{"formula": "PdPtBi2", "sg": "P-3m1", "xc": "DFT-r2SCAN", "electrical resistivity of a square nanowire 8 nm wide at room temperature (r2SCAN) [μΩ cm]": 23.4}
{"formula": "CeIr", "sg": "Cmcm", "xc": "DFT-r2SCAN", "electrical resistivity of a square nanowire 8 nm wide at room temperature (r2SCAN) [μΩ cm]": 24.7}
{"formula": "Heusler InPd2Sc", "sg": "No. 225", "xc": "DFT-r2SCAN", "electrical resistivity of a square nanowire 8 nm wide at room temperature (r2SCAN) [μΩ cm]": 26.1}
{"formula": "orthorhombic Al5LaNi2", "sg": "No. 71", "xc": "DFT-r2SCAN", "electrical resistivity of a square nanowire 8 nm wide at room temperature (r2SCAN) [μΩ cm]": 25.8}
{"formula": "NaNiSb2", "sg": "P-3m1", "xc": "DFT-r2SCAN", "electrical resistivity of a square nanowire 8 nm wide at room temperature (r2SCAN) [μΩ cm]": 29.2}
{"formula": "hexagonal BBeMo", "sg": "No. 187", "xc": "DFT-r2SCAN", "electrical resistivity of a square nanowire 8 nm wide at room temperature (r2SCAN) [μΩ cm]": 14.8}
{"formula": "tetragonal LiPd5Se", "sg": "No. 123", "xc": "DFT-r2SCAN", "electrical resistivity of a square nanowire 8 nm wide at room temperature (r2SCAN) [μΩ cm]": 23.5}
{"formula": "orthorhombic HSiTh", "sg": "No. 63", "xc": "DFT-r2SCAN", "electrical resistivity of a square nanowire 8 nm wide at room temperature (r2SCAN) [μΩ cm]": 18.3}
{"formula": "Ti3N2H", "sg": "Immm", "xc": "DFT-r2SCAN", "electrical resistivity of a square nanowire 8 nm wide at room temperature (r2SCAN) [μΩ cm]": 18.8}
{"formula": "cubic Co4InPa4Sn3", "sg": "No. 215", "xc": "DFT-r2SCAN", "electrical resistivity of a square nanowire 8 nm wide at room temperature (r2SCAN) [μΩ cm]": 148.8}
{"formula": "tetragonal Ag2MgZn", "sg": "No. 123", "xc": "DFT-r2SCAN", "electrical resistivity of a square nanowire 8 nm wide at room temperature (r2SCAN) [μΩ cm]": 13.4}
{"formula": "Sr2GeTe", "sg": "Cmcm", "xc": "DFT-r2SCAN", "electrical resistivity of a square nanowire 8 nm wide at room temperature (r2SCAN) [μΩ cm]": 61.4}
{"formula": "rhombohedral As3Sn4", "sg": "No. 166", "xc": "DFT-r2SCAN", "electrical resistivity of a square nanowire 8 nm wide at room temperature (r2SCAN) [μΩ cm]": 37.2}
{"formula": "cubic perovskite BRh3Sc", "xc": "DFT-r2SCAN", "electrical resistivity of a square nanowire 8 nm wide at room temperature (r2SCAN) [μΩ cm]": 45.0}
{"formula": "hexagonal CoMoP2", "sg": "No. 194", "xc": "DFT-r2SCAN", "electrical resistivity of a square nanowire 8 nm wide at room temperature (r2SCAN) [μΩ cm]": 31.2}
{"formula": "orthorhombic GaSn3Y2", "sg": "No. 38", "xc": "DFT-r2SCAN", "electrical resistivity of a square nanowire 8 nm wide at room temperature (r2SCAN) [μΩ cm]": 33.3}
{"formula": "trigonal CFLaY", "sg": "No. 164", "xc": "DFT-r2SCAN", "electrical resistivity of a square nanowire 8 nm wide at room temperature (r2SCAN) [μΩ cm]": 189.0}
{"formula": "tetragonal Ag2Sc3Tc", "sg": "No. 123", "xc": "DFT-r2SCAN", "electrical resistivity of a square nanowire 8 nm wide at room temperature (r2SCAN) [μΩ cm]": 19.5}
{"formula": "cubic RuScTe", "sg": "No. 216", "xc": "DFT-r2SCAN", "electrical resistivity of a square nanowire 8 nm wide at room temperature (r2SCAN) [μΩ cm]": 55.8}
{"formula": "hexagonal C2Hf4InS", "sg": "No. 187", "xc": "DFT-r2SCAN", "electrical resistivity of a square nanowire 8 nm wide at room temperature (r2SCAN) [μΩ cm]": 27.7}
{"formula": "cubic AlIrLi2", "sg": "No. 216", "xc": "DFT-r2SCAN", "electrical resistivity of a square nanowire 8 nm wide at room temperature (r2SCAN) [μΩ cm]": 21.2}
{"formula": "LiCaGa3", "sg": "R-3m", "xc": "DFT-r2SCAN", "electrical resistivity of a square nanowire 8 nm wide at room temperature (r2SCAN) [μΩ cm]": 129.9}
{"formula": "cubic CdOY3", "sg": "No. 221", "xc": "DFT-r2SCAN", "electrical resistivity of a square nanowire 8 nm wide at room temperature (r2SCAN) [μΩ cm]": 41.2}
{"formula": "hexagonal Ir3Li2ReRu2", "sg": "No. 187", "xc": "DFT-r2SCAN", "electrical resistivity of a square nanowire 8 nm wide at room temperature (r2SCAN) [μΩ cm]": 15.3}